Simulation summary

formula; space group; case; theory; remark; result
substrate-free ZrO2 film with a thickness of 8 cation layers, cut parallel to the (101) plane of the polar Pca21 crystal; -; c is the polar axis, O adatoms bound as peroxide, 3 per 37 Å² on each surface; r²SCAN+rVV10; not checked against measurements; "polar displacement at the film centre normalised to bulk, projected on the bulk polarisation direction 56 %; magnitude of the in-plane cation off-centering relative to the anions at the slab center 0.145 Å; polar cation shift u⊥ w.r.t. anions (film center, toward the + face) 0.085 Å"
adsorbate-free β-Si3N4(0001); -; "surface N atom (bonded to 2 Si, and to Si of the adsorbate; 0.2 Å below the adsorbate-free surface's top heavy atom) beside intact adsorbed SiCl4, surface coverage 0.67 nm⁻²"; r²SCAN ΔSCF on r²SCAN+rVV10 geometries; "its lab check passed, but had no case like this; the surface is metastable, as it has a lower form; at best metastable, as a reacted form is lower"; "EB(N 1s) (adsorbate-free surface E_vac = 0, calibrated to one experimental line) 403.74 eV; N 1s core-level shift with respect to the substrate line 1.10 eV; N 1s initial-state shift vs. the substrate line 1.07 eV; N 1s XPS shift due to final-state effects, measured from the substrate's own peak 0.03 eV"
indium gallium oxide (amorphous, 1 In per 1 Ga); -; O atom (neighbours Ga at 1.83 Å (which has 5 O), In at 2.05 Å (5 O), In at 2.12 Å (5 O)), quenched sample no. 4, free of defects, convolved with a 1 eV broadening function, energies calibrated on the observed peak of ZnO; LAK with a full core hole on r²SCAN geometries; "not checked against measurements; a learned potential made the glass"; "oxygen K-edge photoabsorption cross section at peak 1 of 2 0.75 Mb; peak absorption cross section at the oxygen K edge (2nd peak out of 2) 1.20 Mb"
tetragonal Ca1 Ge2 Rh2; I4/mmm; (001) single crystal, transport along [100], fully diffuse surface scattering (p = 0); r²SCAN + a Boltzmann size-effect model; "not checked against measurements; its bulk resistivity comes from a calculation that missed its lab check"; "thin-film resistivity at 295 K and 5 nm thickness 41.9 μΩ-cm; thin-film resistivity at 295 K and 10 nm thickness 30.2 μΩ-cm; thin-film resistivity at 295 K and 20 nm thickness 23.5 μΩ-cm"
bare Ru(0001); -; "(1-ethyl-1,4-cyclohexadiene)(ethylbenzene)ruthenium adsorbed on a full inhibitor layer of 3-hexyne (bound by hexyne → C6H9* + ½ H2; 3.2 per nm²), less one molecule per cell,, 1.57 nm² cell"; r²SCAN+rVV10; -; "shortest intermolecular H···H contact (molecule to inhibitor) 2.10 Å; height of the precursor's Ru relative to the undisturbed layer's topmost non-H atom 3.0 Å; Bader net charge of the adsorbate 0.00 e"
gaseous ReOCl2; -; name: dichlorooxorhenium; B2GP-PLYP-D3(BJ)//ωB97X-D3(BJ); not checked against measurements; "vertical IE 9.16 eV; vertical electron affinity 1.76 eV; adiabatic electron affinity (AEA) 1.91 eV; anion VDE 2.01 eV"
Cu2O(100) with 5.6 bridging OH/nm² (model of native copper oxide); -; reaction Si(nPr)(OMe)3 → Si(nPr)(OMe)2* + OMe* (Si(nPr)(OMe)3 = trimethoxy(propyl)silane), 1.43 nm² supercell, gas pressure 10 Pa; transition-state theory on r²SCAN+rVV10; "this method missed its lab check on sticking probabilities; a lower path may exist; a product has no bond to the surface, and might desorb; the product can fall back, so it assumes a further step that takes 1 s; with estimated vibrations"; "log10 of the net rate per site in s⁻¹ at 150 °C, ignoring competing reactions -4.4; log10 of the net rate per site in s⁻¹ at 250 °C, ignoring competing reactions -6.0; log10 of the net rate per site in s⁻¹ at 350 °C, ignoring competing reactions -7.9; log10 of the net rate per site in s⁻¹ at 450 °C, ignoring competing reactions -9.2"
HfF4 in its bulk form; C2/c; etch reaction HfF4(s) + 4 HCl(g) → HfCl4(g) + 4 HF(g); RPBE//r²SCAN+rVV10; only r2SCAN+rVV10 has a lab check's verdict; ΔE_overall per atom removed 1.38 eV
cubic Y2O3; Ia-3; point defect N_O, charge 0, spin 1/2, about C1 symmetry, nucleus: O with 4 Y at 2.25 to 2.34 Å, 2.95 Å from the atom with the most spin; HSE06; -; integrated p spin density inside the atomic PAW sphere 0.014 electrons
*Al(CH3)2 + *RhCl(CO)2 → *Al(CH3)2Cl + *Rh(CO)2 on the mixed Al/Rh-terminated RhAl(110) surface; -; -; optB88-vdW//rev-vdW-DF2; the same calculation in rev-vdW-DF2 missed its lab check; barrier height from the separately adsorbed reactants 0.10 eV
gaseous TaCl4(NC4H8)⁺; -; doublet, cation of: tetrachloro(pyrrolidino)tantalum; ωB97X-D3(BJ); -; zero-point vibrational energy (ZPVE) 3.389 eV
non-crystalline Ga2O3; -; reaction Ga-O + H2O → Ga-OH + H-O of one molecule with one Ga-O bond, scission of a representative 1.84 Å bond, with 5 O around the attacked gallium and 3 Ga around the leaving oxygen, whose other bonds lie 99° and 129° from it; PBE0-D3(BJ) on r²SCAN+rVV10 geometries; "a learned potential made the glass; the attacked bond doesn't fully break"; "calculated Γ-point band gap of the cell at the transition state 4.38 eV; calculated zone-centre energy gap of the cell at the product geometry 4.42 eV"
Ni (single atom) / free-standing pristine 1L GaSe; -; adsorbed state, 64-atom supercell of the sheet; HSE06+rVV10 on r²SCAN+rVV10 geometries; -; "HOMO energy relative to the vacuum level on the atom's side -6.13 eV; lowest unoccupied level relative to vacuum on the atom side -3.55 eV"
amorphous SiO2 with 4.1 Si-CH3 per nm²; -; etch step (*O)3Si(CH3) + HF(g) + H2O(g) → (*O)2SiF(CH3) + *OH + H2O(g) (HF breaking the Si-O back bond, with H2O as the proton's relay), at the Si that starts bonded to O at 1.61, O at 1.64, O at 1.66 and C at 1.84 Å, whose 1.66 Å bond breaks, 1.45 nm² cell; rev-vdW-DF2//r²SCAN+rVV10; "not checked against measurements; a better way to the gas may need less; may include the release of crowding strain; one patch of a glass that a learned potential made; one site of one small amorphous model"; E_des of the gaseous product 0.66 eV
subsurface interstitial B under the Ru/Si-terminated CsCl-type RuSi(110) surface; -; 1.4 × 10¹⁴ B atoms/cm², most stable position down to a depth of 2.15 Å; rev-vdW-DF2; a host atom moved far off its site; "height h of B above the top atoms of the bare surface -0.18 Å; closest boron–silicon contact distance 2.02 Å; closest boron–ruthenium contact distance 2.06 Å; atoms-in-molecules (AIM) charge of boron -0.46 e"
near-interface Ga dangling bond with three N back-bonds at SiO2 on both polar faces of Al0.25Ga0.75N; -; 0.6 Å into the Al0.25Ga0.75N from interface 1, the metal face, (0001), of Al0.25Ga0.75N against SiO2, total charge 0, reaction: Ga• + HCl → Ga-Cl + H; HSE06; "one path at one site in one model; the released atom ends up bonded, not free; an end point may not be fully relaxed; may include a change elsewhere in the stack; the path dips below its start; not checked against measurements"; energy change of the reaction (products minus reactants) -0.65 eV
underdense amorphous InGaZnO4 of density 5.53 g/cm³; -; "O atom (bonded to 1 In, 1 Ga and 1 Zn; to 2 In, 1 Ga and 1 Zn without the defect; 2.18 Å from the defect) at an O vacancy holding one H (charge -1; as H on metal; the missing O was bonded to 2 In and 1 Ga; nearest metals In at 1.9 Å, Ga at 1.9 Å, In at 2.1 Å, Zn at 3.9 Å and Zn at 3.9 Å)"; LAK on r²SCAN geometries; "such values missed their lab check; a learned potential made the glass; metals trap two of the electrons, and in HSE06 such forms are almost never as stable as charge +1"; ¹⁷O NMR quadrupolar coupling parameter C_Q 2.90 MHz
gas-phase reaction Nb(CH3)3Cl2 + HCl → Nb(CH3)2Cl3 + CH4; -; -; transition-state theory with Eckart tunneling on PW6B95-D3(BJ)//ωB97X-D3(BJ); the same calculation in ωB97M-V missed its lab check on rates; "log₁₀ of the rate coefficient in cm³ molecule⁻¹ s⁻¹ at 100 °C in the high-pressure limit -18.8; log₁₀ of the rate coefficient in cm³ molecule⁻¹ s⁻¹ at 200 °C in the high-pressure limit -17.6; log₁₀ of the rate coefficient in cm³ molecule⁻¹ s⁻¹ at 300 °C in the high-pressure limit -16.8; log₁₀ of the rate coefficient in cm³ molecule⁻¹ s⁻¹ at 400 °C in the high-pressure limit -16.2"
gas-phase reaction Al(CH2CHCH2)Cl2 → Al(CH2CHCH)Cl + HCl; -; -; rev-vdW-DF2//PBE0-D3(BJ); "the same calculation in ωB97M-V missed its lab check on main-group barriers; the saddle lies below the separated products"; ΔH‡_298 (single step) 205.2 kJ/mol
clean Si(111)-2×2 with adatoms; -; band of the umbrella of BH3 bonded to Si (one mode per cell) at the reacting site after the step B2H6(g) → BH3* + BH3(g) (at an adatom and the nearest rest atom (bare Si and bare Si)), 1.5 nm² cell; rev-vdW-DF2; "not checked against measurements; the product may have lower forms"; absolute IR intensity A per cell (E-field perpendicular to the surface) 40 km/mol
Ge-Ge cleavage by HF2⁻(aq) in SiGe modeled as the Ge(GeH3)(SiH3)(OH)-GeH3 cluster; -; reactants plus 3 explicit H2O, etchant conc. 1 M, direct non-adduct route; LC-ωPBE-D3(BJ)/SMD//B3LYP-D4; "this method missed its lab check; ωB97M-V's barriers for Ge and SiGe are far above those from measured etch rates"; "ΔG‡(25 °C, largest rise from reactants or any earlier minimum) 163.0 kJ/mol; log₁₀(k_TST/s⁻¹) per bond (25 °C, [etchant] = 1 M) -15.8"
wurtzite ZnO(0001) surface hydroxylated with 5.6 OH/nm² at bridging sites; -; butanethiol adsorbed, 1.08 nm² of surface per supercell; transition-state theory on ωB97M-V//r²SCAN+rVV10; "not checked against measurements; includes a rearrangement of the surface; the polar slab has an unscreened field"; "activation energy for molecular desorption from the Arrhenius equation at 250 °C 0.76 eV; log10 k_des (k_des in s⁻¹) for desorption of the intact molecule at 150 °C 8.2; log10 k_des (k_des in s⁻¹) for desorption of the intact molecule at 250 °C 10.0; log10 k_des (k_des in s⁻¹) for desorption of the intact molecule at 350 °C 11.1; log10 k_des (k_des in s⁻¹) for desorption of the intact molecule at 450 °C 11.9"
monocation [Sn(H2PO4)(H2O)4]⁺ in water solution; -; "roughly square pyramidal, singlet, ligand bound by 1 phosphoryl O, protonated at phosphoryl O ×2; ligand, in any protonation state: phosphate"; B3LYP-D4/C-PCM with 12 explicit outer waters; -; "average distance from tin to the bound phosphoryl oxygen 2.160 Å; mean bond length ⟨Sn–Ow⟩ 2.589 Å; number of H-bonds donated to outer-shell waters 8; H-bond count with outer waters (solute as acceptor) 5"
a free-standing (100) film of 8 cation layers cut from tetragonal (P42/nmc) HfO2; -; indexed on a 3.6 × 3.6 × 5.2 Å cell, with 1 × (3 O replaced by 2 N) on each face per 37 Å² cell; HSE06 on r²SCAN+rVV10 geometries; "not checked against measurements; it may have no barrier to the lower form; only metastable; the k-mesh can miss a band edge"; average bulk-based EA of the two surfaces 0.82 eV